{"compound": "Pt3Cd", "space_group": "Pm-3m", "method": "r²SCAN", "interband ε2 (3 eV)": 12, "interband ε2 (5 eV)": 5.3}
{"compound": "monoclinic PbOsP₂O₈", "space_group": "C2/m, monoclinic", "method": "r2SCAN shifted to the HSE06 gap", "calculated onset above band gap [eV]": 0.20, "onset of direct absorption at 10 per μm [eV]": 3.20, "direct absorption at 589 nm [per μm]": 0.29, "efficiency of an ideal solar cell 0.5 μm thick by direct absorption [%]": 13.8}
{"compound": "CaScPd2Al4", "space_group": "Amm2", "method": "r²SCAN", "volume [Å³/atom]": 18.3}
{"compound": "MgGa2P2", "space_group": "P63/mmc", "method": "r²SCAN", "states at the Fermi level [per eV per atom]": 0.052}